{"compound": "RbB3O5", "space_group": "P212121", "method": "r2SCAN meta-GGA", "bulk modulus K [GPa]": 25}
{"compound": "MnTi3V2P6O24", "space_group": "R3", "method": "r2SCAN+U", "bulk modulus K [GPa]": 129}